Simulation summary

DD-RSH-CAM predicts that Zr replacing La in La₂Ag₂O₂TeSe in No. 99 (1b site (0.5, 0.5, 0.6)) has a charge-state transition level (0/+1) referenced to the VBM of 1.97 eV, a charge-state transition level (0/+1) under the CBM of 0.40 eV, a charge-state transition level (−1/0) referenced to the VBM of 2.35 eV and a charge-state transition level (−1/0) under the CBM of 0.02 eV.
r²SCAN with HSE06 band edges predicts that a native O interstitial in Zn₂Ti₃O₈ in No. 212 has a charge-state transition level (+3/+4) referenced to the VBM of 0.18 eV, a charge-state transition level (+3/+4) under the CBM of 4.24 eV, a charge-state transition level (+2/+3) referenced to the VBM of 0.92 eV, a charge-state transition level (+2/+3) under the CBM of 3.50 eV, a charge-state transition level (+1/+2) referenced to the VBM of 0.92 eV and a charge-state transition level (+1/+2) under the CBM of 3.49 eV.
DD-RSH-CAM gives a N vacancy in aluminum nitride in No. 136 a charge-state transition level (+2/+3) referenced to the VBM of 1.17 eV, a charge-state transition level (+2/+3) under the CBM of 4.96 eV, a charge-state transition level (+1/+2) referenced to the VBM of 1.46 eV, a charge-state transition level (+1/+2) under the CBM of 4.67 eV, a charge-state transition level (0/+1) referenced to the VBM of 4.79 eV and a charge-state transition level (0/+1) under the CBM of 1.34 eV.
r²SCAN with HSE06 band edges gives a native O interstitial in zinc orthostannate in No. 65 (remark: further charges may be stable) a charge-state transition level (−2/0) referenced to the VBM of 2.26 eV and a charge-state transition level (−2/0) under the CBM of 0.23 eV.
r²SCAN with HSE06 band edges predicts that interstitial Ti in ZrO2 in Pca21 (remark: further charges may be stable) has a charge-state transition level (0/+1) referenced to the VBM of 4.12 eV and a charge-state transition level (0/+1) under the CBM of 1.37 eV.
DFT-HSE06 gives interstitial Ta in AlTaO4 in C2/m a charge-state transition level (+4/+5) referenced to the VBM of 2.30 eV, a charge-state transition level (+4/+5) under the CBM of 3.44 eV, a charge-state transition level (+3/+4) referenced to the VBM of 2.93 eV, a charge-state transition level (+3/+4) under the CBM of 2.82 eV, a charge-state transition level (+2/+3) referenced to the VBM of 3.83 eV and a charge-state transition level (+2/+3) under the CBM of 1.91 eV.
DFT-HSE06 predicts that Au replacing Ti in rutile titanium dioxide (remark: further charges may be stable) has a charge-state transition level (−1/+1) referenced to the VBM of 1.59 eV, a charge-state transition level (−1/+1) under the CBM of 1.81 eV, a charge-state transition level (−2/−1) referenced to the VBM of 2.28 eV, a charge-state transition level (−2/−1) under the CBM of 1.12 eV, a charge-state transition level (−3/−2) referenced to the VBM of 2.58 eV and a charge-state transition level (−3/−2) under the CBM of 0.82 eV.
DD-RSH-CAM predicts that H in an interstitial position in ordered GeSe₀.₅S₀.₅ in No. 11 has a charge-state transition level (−1/+1) referenced to the VBM of 0.82 eV and a charge-state transition level (−1/+1) under the CBM of 0.68 eV.
DFT-HSE06 gives Sb on Se's site in CuP2Se in Pbca a charge-state transition level (−1/0) referenced to the VBM of 0.31 eV and a charge-state transition level (−1/0) under the CBM of 1.15 eV.
DFT-HSE06 predicts that Mn replacing Sb in double perovskite Sr₂YSbO₆ has a charge-state transition level (−3/−2) referenced to the VBM of 4.55 eV and a charge-state transition level (−3/−2) under the CBM of 1.22 eV.
PBE0 gives a pair made of Mg replacing Hf and W replacing Hf in ordered Hf₀.₅Zr₀.₅O₂ in No. 7 (compositionally ordered alloy) a charge-state transition level (0/+1) referenced to the VBM of 1.21 eV, a charge-state transition level (−1/0) referenced to the VBM of 3.82 eV, a charge-state transition level (−2/−1) referenced to the VBM of 4.25 eV and a charge-state transition level (−3/−2) referenced to the VBM of 5.33 eV.
DFT-HSE06 predicts that In replacing Cd in stannite copper cadmium tin selenide in No. 121 (remark: further charges may be stable) has a charge-state transition level (0/+1) referenced to the VBM of 0.61 eV and a charge-state transition level (0/+1) under the CBM of 0.00 eV.
r²SCAN with HSE06 band edges gives an In vacancy in La₃InO₆ in No. 36 (remark: further charges may be stable) a charge-state transition level (+1/+2) referenced to the VBM of 1.07 eV, a charge-state transition level (+1/+2) under the CBM of 3.21 eV, a charge-state transition level (0/+1) referenced to the VBM of 1.26 eV, a charge-state transition level (0/+1) under the CBM of 3.02 eV, a charge-state transition level (−1/0) referenced to the VBM of 1.47 eV and a charge-state transition level (−1/0) under the CBM of 2.80 eV.
DFT-HSE06 predicts that a native F interstitial in beta-yttrium fluoride has a charge-state transition level (0/+1) referenced to the VBM of 1.14 eV, a charge-state transition level (0/+1) under the CBM of 9.11 eV, a charge-state transition level (−1/0) referenced to the VBM of 2.74 eV and a charge-state transition level (−1/0) under the CBM of 7.51 eV.
r²SCAN+rVV10 with HSE06 band edges gives a Te vacancy in BaAgTeF in No. 129 a charge-state transition level (+1/+2) referenced to the VBM of 0.29 eV, a charge-state transition level (+1/+2) under the CBM of 2.23 eV, a charge-state transition level (0/+1) referenced to the VBM of 0.37 eV, a charge-state transition level (0/+1) under the CBM of 2.15 eV, a charge-state transition level (−1/0) referenced to the VBM of 2.09 eV and a charge-state transition level (−1/0) under the CBM of 0.43 eV.
DFT-HSE06 predicts that Be replacing B in CaB₄S₇ in No. 31 (4b site (0.25, 0.17, 0.39)) (remark: further charges may be stable) has a charge-state transition level (0/+1) referenced to the VBM of 0.29 eV, a charge-state transition level (0/+1) under the CBM of 3.49 eV, a charge-state transition level (−1/0) referenced to the VBM of 0.43 eV and a charge-state transition level (−1/0) under the CBM of 3.35 eV.